| Crystal | Symmetry | System | Theory | Remark | Result |
|---|---|---|---|---|---|
| B1 lead telluride | - | Re replacing Pb (Re_Pb), 12.5% Re | r²SCAN+rVV10 | doubtful: the moment doesn't fit the electron count, so bands are partly filled on this k-mesh | total spin moment m_s of the cell 0.856 μB; maximum atom-resolved spin moment 0.688 μB |
| langasite-type Ba3Ga3Si2NbO14 | - | Sb replacing Si (Sb_Si), 1 in 4 | DFT (PBEsol) | - | total spin moment m_s of the cell 1 μB; maximum atom-resolved spin moment 0.222 μB |
| fergusonite YNbO4 | C2/c | Mn substituting for Y, 1 in 4 | PBEsol+SOC | - | total spin moment m_s of the cell 3.999 μB; maximum atom-resolved spin moment 3.565 μB; maximum absolute m_orb over all atomic sites 0.031 μB |
| MgZnGa4O8 | R3m | neutral Ga vacancy (V_Ga) (6-fold site), 56-atom cell | optB88-vdW | - | total spin moment m_s of the cell 3.001 μB; maximum atom-resolved spin moment 0.486 μB |
| AgCuF6 | R-3 | Zn replacing Cu (Zn_Cu), 1 in 4 | mTASK | - | total spin moment m_s of the cell 1 μB; maximum atom-resolved spin moment 0.995 μB |
| ordered Sb2S0.5Te2.5 | - | P replacing Te (P_Te) (site 3 of 3) in a sheet, 1 in 10 | DFT (PBEsol) | doubtful | total spin moment m_s of the cell 0.296 μB; maximum atom-resolved spin moment 0.060 μB |
| BaOsCoO6 | P312 | neutral interstitial Os (Os_i), 27-atom cell | vdW-DF2 | - | total spin moment m_s of the cell 3 μB; maximum atom-resolved spin moment 1.467 μB |
| TlCrOsO6 | P312 | neutral Cr interstitial, 27-atom cell | optPBE-vdW | - | total spin moment m_s of the cell 8.916 μB; maximum atom-resolved spin moment 2.602 μB |
| Ta2WVS8 | P3m1 | neutral vanadium antisite on the Ta site (site 1 of 2), 36-atom cell | HSE06+D3(BJ) | - | total spin moment m_s of the cell 8.017 μB; maximum atom-resolved spin moment 1.718 μB |
| zinc tetracyanoborate | - | neutral C vacancy (V_C) (site 2 of 2) in a sheet, 19-atom cell | r2SCAN meta-GGA | - | total spin moment m_s of the cell 2 μB |
| lithium aluminate | I4_1/amd | Cd replacing Al (Cd_Al), 1 in 10 | DFT (PBEsol) | - | total spin moment m_s of the cell 0.999 μB; maximum atom-resolved spin moment 0.193 μB |
| Cs2RbAlCl6 | Fm-3m | neutral interstitial Rb (Rb_i), 30-atom cell | r2SCAN meta-GGA | - | total spin moment m_s of the cell 1 μB; maximum atom-resolved spin moment 0.463 μB |
| Cs2ThCl6 | P-3m1 | neutral Cl vacancy (V_Cl), 27-atom cell | r2SCAN meta-GGA | - | total spin moment m_s of the cell 1 μB; maximum atom-resolved spin moment 0.290 μB |
| Rb3Mn2Br7 | I4/mmm | neutral Rb vacancy (12-fold site), 24-atom cell | DFT (PBEsol) | not the ground state | total spin moment m_s of the cell 19 μB; maximum atom-resolved spin moment 4.305 μB |
| La2Hf3O9 | I23 | neutral Hf vacancy, 28-atom cell | r²SCAN+rVV10 | - | total spin moment m_s of the cell 4 μB; maximum atom-resolved spin moment 0.827 μB |
| wolframite-type gallium tantalate | P2/c | Gd replacing Ta (Gd_Ta), 1 in 4 | SCAN+rVV10 | - | total spin moment m_s of the cell 5 μB; maximum atom-resolved spin moment 6.765 μB |
| InAlAsSb | R3m | Cd replacing In (Cd_In) (next to 1 As and 3 Sb), 1 in 8 | DFT-LDA | doubtful: the moment doesn't fit the electron count, so bands are partly filled on this k-mesh | total spin moment m_s of the cell 0.620 μB; maximum atom-resolved spin moment 0.143 μB |
| tetragonal silicon disulfide | I-42d | Bi replacing Si (Bi_Si), 1 in 16 | mBEEF | - | total spin moment m_s of the cell 0.997 μB; maximum atom-resolved spin moment 0.141 μB |
| Ga5Al3P3As5 | P3m1 | neutral interstitial Ga (Ga_i), 48-atom cell | MS0 | doubtful | total spin moment m_s of the cell 0.374 μB; maximum atom-resolved spin moment 0.024 μB |
| ordered Cd0.5Zn0.5S | Cm | Bi replacing Cd (Bi_Cd) (site 1 of 2), 1 in 8 | DFT-LDA | - | total spin moment m_s of the cell 0.925 μB; maximum atom-resolved spin moment 0.456 μB |
| SnH2F2 | P2_1 | Ga replacing Sn (Ga_Sn), 1 in 6 | DFT-LDA | - | total spin moment m_s of the cell 1 μB |
| Sr2CoTeO6 | P21/c | Ni substituting for Co, 1 in 4 | DFT (PBEsol) | - | total spin moment m_s of the cell 11 μB; maximum atom-resolved spin moment 2.526 μB |
| SrCa5O6 | C2/m | Na replacing Ca (Na_Ca) (site 1 of 3), 1 in 15 | r²SCAN+D4 | doubtful: the moment doesn't fit the electron count, so bands are partly filled on this k-mesh | total spin moment m_s of the cell 0.782 μB; maximum atom-resolved spin moment 0.149 μB |
| Ba2La2NiTe2O12 | R-3 | neutral O vacancy (V_O) (next to 1 Te), 38-atom cell | r2SCAN meta-GGA | - | total spin moment m_s of the cell 4 μB; maximum atom-resolved spin moment 1.690 μB |